W-site Li in amorphous W<sub>64</sub>B<sub>20</sub>N<sub>16</sub>, averaged over sites | RPBE on r2SCAN geometries (remark: not checked against measurements; a learned potential made the glass) | substitution energy relative to bulk Li and bulk W: 0.42 eV
Zn in place of one Al atom 2.9 Å below the Al-terminated NiAl(100) surface | rev-vdW-DF2 (remark: this method missed its lab check on pure metals; the clean slab may be magnetic) | substitution energy E<sub>sub</sub> (Zn on the Al site, elemental solid reference states): 0.67 eV